Computed values

| Formula | System | Theory | Remark | ΔEFS vs. neutral site + H₂O(g) [eV] |
|---|---|---|---|---|
| normal Si–N bond near the interface of Si₃N₄ with the polar faces of Al₀.₂₅Ga₀.₇₅N | 1.1 Å into the amorphous Si3N4 from interface 2, the N face, (000-1), of Al0.25Ga0.75N against Si3N4, total charge 0, reaction: Si-N + H2O → Si-OH + H-N | RPBE | one path at one site in one model; the bonds that change differ from those named; an end point may not be fully relaxed; may include a change elsewhere in the stack; the path dips below its end; not checked against measurements | 1.18 |